Simulation summary

formula & case & theory & remark & Al–C distance for the 3 nearest C atoms among the neighbors of Al and of its initial site [Å] & k_stretch(Al–C) for the 3 nearest C neighbouring Al or its starting site [eV/Å²] & Al–Si distance for the 3 nearest Si atoms among the neighbors of Al and of its initial site [Å] & k_stretch(Al–Si) for the 3 nearest Si neighbouring Al or its starting site [eV/Å²] & 4th shortest Al···Si contact distance among Si atoms adjacent to Al or to its initial position [Å] & longitudinal spring constant between aluminum and its 4th nearest silicon atom among the neighbors of its relaxed and initial positions [eV/Å²] \\
\hline
4H-SiC & Al_C, 4H polytype, Al on the hexagonal C site and relaxed off it, q = +3, 2 unpaired electrons, resembling an interstitial next to a vacancy & hybrid DFT (HSE06) & its small supercell probably lowers the symmetry; from a small supercell, whose images affect the defect strongly & 2.04 & 5.7 & 2.25 & 12.1 & 3.56 & 0.6 \\